First-principles data

GGA-PBEsol run on Pb6S5 [C2/m], (110) surface, 11.8 Å film finished: surface energy = 0.34 J/m2
GGA-PBEsol run on Sr4Sn2Bi5 [P2/m], (100) surface, 16.0 Å film finished: surface energy = 0.60 J/m2
GGA-PBEsol run on intermetallic CeNiZn [P-62m, no. 189], (10-10) face, 11.9 Å thick layer finished: surface energy = 1.61 J/m2
GGA-PBEsol run on Ba₂VS₄ (barium vanadium sulfide) [I4/mmm, no. 139], (100) face, 11.5 Å thick layer finished: surface energy = 0.51 J/m2
SevenNet-l3i5 (machine-learned potential) run on intermetallic VPd [Pnma, no. 62], (110) face, 7.9 Å thick layer finished: surface energy = 1.74 J/m2
PET-OMat-S (machine-learned potential) run on intermetallic Sr₄IrAu [P4/mmm, no. 123], (101) face, 8.5 Å thick layer finished: surface energy = 0.30 J/m2
HSE run on intermetallic BaPt₄In₆ [I-42m, no. 121], (001) face, 14.9 Å thick layer (remark: doubtful: it includes the strain energy of another functional's geometry) finished: surface energy = 1.12 J/m2
r2SCAN+D3(BJ)-ATM run on cuprous oxide (Cu₂O) [P4₃2₁2, no. 96], (101) face, 7.0 Å thick layer (remark: doubtful: the cells may differ in a second way, such as a distortion that only some of them made, so their differences needn't come from the stated change) finished: surface energy = 0.48 J/m2
r2SCAN+D3(BJ) run on Ba2AuSb [Fm-3m], (110) surface, 5.7 Å film finished: surface energy = 0.59 J/m2
GGA-PBEsol run on KTlO (potassium thallium oxide) [C2/m, no. 12], (010) face, 7.2 Å thick layer finished: surface energy = 0.31 J/m2
SevenNet-0 (machine-learned potential) run on intermetallic CuGaAl [P4/nmm, no. 129], (100) face, 16.3 Å thick layer finished: surface energy = 0.81 J/m2
rev-vdW-DF2 run on intermetallic Au₆AgIn₃ [P2₁/m, no. 11], (010) face, 4.6 Å thick layer (remark: doubtful: it includes the strain energy of another functional's geometry) finished: surface energy = 0.80 J/m2
PET-OMat-S (machine-learned potential) run on intermetallic CoCuSn₄ [P4/mmm, no. 123], (101) face, 10.8 Å thick layer finished: surface energy = 0.47 J/m2
HSE run on intermetallic LaNi₄In₆ [I-42m, no. 121], (100) face, 10.0 Å thick layer (remark: doubtful: it includes the strain energy of another functional's geometry) finished: surface energy = 1.38 J/m2
HSE run on Cd₂MgSSe₂ [Cmc2₁, no. 36], (100) face, 18.9 Å thick layer finished: surface energy = 0.31 J/m2
vdW-DF3-opt2 run on intermetallic Ti₂RuAl₃ [P6₃/mmc, no. 194], (10-10) face, 4.4 Å thick layer (remark: doubtful: it includes the strain energy of another functional's geometry) finished: surface energy = 1.76 J/m2
HSE12 run on intermetallic MnCo₄ [I4/m, no. 87], (110) face, 7.7 Å thick layer (remark: doubtful: it includes the strain energy of another functional's geometry) finished: surface energy = 1.89 J/m2
PET-OMAD-S (machine-learned potential) run on LaAg2Zn [R-3m], (10-10) surface, 7.9 Å film finished: surface energy = 0.69 J/m2
BEEF-vdW run on intermetallic V₃Cr₂ [I4/mmm, no. 139], (001) face, 7.3 Å thick layer finished: surface energy = 2.72 J/m2
DFT-LDA run on IrSbP [P2₁/c, no. 14], (010) face, 6.2 Å thick layer (remark: doubtful: it includes the strain energy of another functional's geometry) finished: surface energy = 1.61 J/m2
HISS run on intermetallic Y₃Ru₂Zn [P4/mmm, no. 123], (101) face, 12.9 Å thick layer (remark: doubtful: it includes the strain energy of another functional's geometry) finished: surface energy = 1.70 J/m2
GGA-PBEsol run on Pd₃NiSb₈ (palladium nickel antimonide) [R-3, no. 148], (0001) face, 3.7 Å thick layer finished: surface energy = 0.55 J/m2
r2SCAN+SOC run on intermetallic Nb₂W [I4/mmm, no. 139], (001) face, 4.9 Å thick layer finished: surface energy = 2.58 J/m2
PET-OMat-S (machine-learned potential) run on In₂PSb [Cm, no. 8], (010) face, 8.8 Å thick layer finished: surface energy = 0.40 J/m2
HSE run on intermetallic HfZrAuAg [P4mm, no. 99], (110) face, 9.8 Å thick layer (remark: doubtful: it includes the strain energy of another functional's geometry) finished: surface energy = 1.64 J/m2
GGA-PBEsol run on chromium (Cr) [Pm-3n, no. 223], (111) face, 5.5 Å thick layer finished: surface energy = 3.90 J/m2; vs experimental value: Cr (bcc, Im-3m): mean surface energy 2.32 J/m² (best value, extrapolated to 0 K)
r2SCAN+D3(BJ)-ATM run on Zn₄CdS₂Se₃ [Imm2, no. 44], (100) face, 7.9 Å thick layer (remark: doubtful: it includes the strain energy of another functional's geometry) finished: surface energy = 0.53 J/m2
SevenNet-0 (machine-learned potential) run on MgZn₂F₆ (magnesium zinc fluoride) [P-31m, no. 162], (10-10) face, 17.7 Å thick layer finished: surface energy = 0.65 J/m2
BLYP run on YRh2Ga2 [P4/nmm], (100) surface, 8.4 Å film (remark: doubtful: it includes the strain energy of another functional's geometry) finished: surface energy = 0.83 J/m2
GGA-PBEsol run on thortveitite-type calcium pyroarsenate, (110) face, 16.6 Å thick layer (remark: doubtful: the cells may differ in a second way, such as a distortion that only some of them made, so their differences needn't come from the stated change) finished: surface energy = 0.51 J/m2
GGA-PBEsol run on intermetallic Sc₄Rh₃Cu [P4/mmm, no. 123], (110) face, 4.5 Å thick layer finished: surface energy = 1.53 J/m2
PET-OMat-S (machine-learned potential) run on Ca4GeS5 [I4], (100) surface, 8.9 Å film finished: surface energy = 0.50 J/m2